DFT results

When YIr₃B₂ (P6/mmm, No. 191) is calculated with AM05 (remark: doubtful: it includes the strain energy of another functional's geometry), the E_form is -0.7 eV per atom. We ran rev-vdW-DF2 on SbGaSe₂Te (Cm, No. 8) (remark: doubtful: it includes the strain energy of another functional's geometry) and found that its E_form is -0.3 eV per atom. When TiRhPt (P63/mmc) is calculated with revTPSS, the E_form is -0.8 eV per atom. We ran mBEEF on Ga₂TaNbO₈ (P2, No. 3) and found that its E_form is -2.6 eV per atom. When TaNbRu₂ (Imma, No. 74) is calculated with HSE06 hybrid DFT, the E_form is -0.4 eV per atom. When KNa2CuO2 (I4/mmm) is calculated with SOGGA, the E_form is -1.1 eV per atom. We ran PET-MAD-S 1.6 (machine-learned potential) on Y₄HfRu (P4/mmm, No. 123) and found that its E_form is -0.1 eV per atom. We ran DFT (PBEsol) on SnAlSe (P4/nmm, No. 129) and found that its E_form is -0.1 eV per atom. When CaThIBr₅ (P1, No. 1) is calculated with r²SCAN+D3(BJ), the E_form is -2.2 eV per atom. We ran r2SCAN meta-GGA on Sr2CaF6 (Immm) and found that its E_form is -4.2 eV per atom. We ran WC on VRuNiAu (Pmmm, No. 47) (remark: doubtful: it includes the strain energy of another functional's geometry) and found that its E_form is 0.0 eV per atom. When Ir₂PtZn₄ (Cmmm, No. 65) is calculated with r2SCAN meta-GGA, the E_form is -0.3 eV per atom. When Co₂NiSi₆ (P3̄m1, No. 164) is calculated with rSCAN, the E_form is -0.4 eV per atom. When As2GeO5 (Cmc21) is calculated with MACE-MPA-0 (machine-learned potential), the E_form is -1.5 eV per atom. We ran optB88-vdW on InGa₂AlAs₄ (I4̄, No. 82) (remark: doubtful: it includes the strain energy of another functional's geometry) and found that its E_form is -0.3 eV per atom. We ran PET-MAD-S 1.6 (machine-learned potential) on CsAuZnSe₂ (Cmme, No. 67) and found that its E_form is -0.9 eV per atom. When Cd₃FeCu₂O₆ (C2/m, No. 12) is calculated with DFT (PBEsol), the E_form is -0.8 eV per atom. We ran SevenNet-0 (machine-learned potential) on PtCuAl₂ (Cm, No. 8) and found that its E_form is -0.6 eV per atom. We ran DFT (PBEsol) on CaHgBr₂ (R3̄m, No. 166) and found that its E_form is -1.5 eV per atom. We ran HSE06 hybrid DFT on YScPd2Ga2 (P-3m1) (remark: doubtful: it includes the strain energy of another functional's geometry) and found that its E_form is -1.0 eV per atom. When Nb2AsP (R3m) is calculated with MACE-MPA-0 (machine-learned potential), the E_form is -0.7 eV per atom. We ran SevenNet-0 (machine-learned potential) on Mg₄InGaSb₂N₈ (Pm, No. 6) and found that its E_form is -0.4 eV per atom. We ran HSE06 hybrid DFT on Zr₃Pt₂ (P3̄m1, No. 164) and found that its E_form is -0.8 eV per atom. We ran MACE-MPA-0 (machine-learned potential) on Hf₃TaN (Pm3̄m, No. 221) and found that its E_form is -0.7 eV per atom. We ran HSE06 hybrid DFT on AuSb (P63/mmc) (remark: doubtful: it includes the strain energy of another functional's geometry) and found that its E_form is 0.0 eV per atom. When In₄AlN₅ (R3m, No. 160) is calculated with r²SCAN+D3(BJ), the E_form is -0.4 eV per atom. When Ge4S5Se3 (Pm) is calculated with rVV10, the E_form is -0.2 eV per atom. We ran MACE-MPA-0 (machine-learned potential) on HfRhCuSi₂ (I4̄m2, No. 119) and found that its E_form is -0.7 eV per atom. We ran r²SCAN-L on ScPt₈ (I4/mmm, No. 139) and found that its E_form is -0.5 eV per atom. When ScTiZn (P4/nmm, No. 129) is calculated with r²SCAN+SOC, the E_form is -0.2 eV per atom. We ran OFR2 on Ti₃ZnGa₃Ge₂ (P6̄2m, No. 189) (remark: doubtful: it includes the strain energy of another functional's geometry) and found that its E_form is -0.3 eV per atom. We ran HSE06 hybrid DFT on Ge₅SSe₂Te₂ (R3m, No. 160) and found that its E_form is -0.1 eV per atom.